Formula; Symmetry; Theory; Result
La2PdAl3; R-3m; DFT-r2SCAN; "average volume of lanthanum atoms by Bader partitioning 22.7 Å3; average volume of palladium atoms by Bader partitioning 25.8 Å3; average volume of aluminum atoms by Bader partitioning 19.1 Å3"
intermetallic Ba2PdZn6Al; R-3m; DFT-r2SCAN; "average volume of barium atoms by Bader partitioning 29.1 Å3; average volume of palladium atoms by Bader partitioning 23.5 Å3; average volume of zinc atoms by Bader partitioning 20.6 Å3; average volume of aluminum atoms by Bader partitioning 20.0 Å3"